Simulation summary

- bare NiAl(110), Si atom (bonded to F and 3 C) of intact adsorbed SiMe3F, coverage 1.08 per nm²: PBEsol ΔSCF on r²SCAN+rVV10 geometries (remark: not checked against measurements; the hole is probably overscreened in this small cell) core-level Si 2p3/2 binding-energy shift (relative to Si bonded to F and 3 C in gaseous SiMe3F, after adding the adsorbate-free surface's work function) -0.16 eV